DFT results

formula & space group & system & theory & remark & result \\
\hline
W$_{2}$MoS$_{5}$Se & - & 2D sheet, +0.5% uniaxial strain along the shortest lattice vector & PBEsol & - & transverse strain in the plane -0.102 % \\
AlIn$_{2}$GaAs$_{2}$Bi$_{2}$ & Pmm2, #25 & - & PBEsol & without LO-TO splitting & highest zone-center phonon frequency 302 cm⁻¹ \\